{"compound": "Ca3Ag7Zn4", "space_group": "C2/m", "method": "r²SCAN", "remark": "metallic, and in good metals electrons carry most of the heat", "bulk over shear modulus": 3.04, "longitudinal sound speed [km/s]": 3.78, "transverse sound speed [km/s]": 1.81, "mean sound speed [km/s]": 2.03, "Debye temperature [K]": 223, "minimum lattice thermal conductivity [W/(m K)]": 0.56}
{"compound": "BaYPd8B2", "space_group": "P6/mmm, no. 191", "method": "r²SCAN", "remark": "metallic, and in good metals electrons carry most of the heat", "bulk over shear modulus": 2.48, "longitudinal sound speed [km/s]": 4.66, "transverse sound speed [km/s]": 2.39, "mean sound speed [km/s]": 2.67, "Debye temperature [K]": 312, "minimum lattice thermal conductivity [W/(m K)]": 0.81}
{"compound": "Ba2CaS3", "space_group": "P-3m1", "method": "r2SCAN+rVV10", "bulk over shear modulus": 1.72, "longitudinal sound speed [km/s]": 4.80, "transverse sound speed [km/s]": 2.75, "mean sound speed [km/s]": 3.05, "Debye temperature [K]": 295, "minimum lattice thermal conductivity [W/(m K)]": 0.61}
{"compound": "AuCu3-type UTl3", "method": "r²SCAN", "remark": "metallic, and in good metals electrons carry most of the heat", "bulk over shear modulus": 2.08, "longitudinal sound speed [km/s]": 2.68, "transverse sound speed [km/s]": 1.45, "mean sound speed [km/s]": 1.62, "Debye temperature [K]": 161, "minimum lattice thermal conductivity [W/(m K)]": 0.35}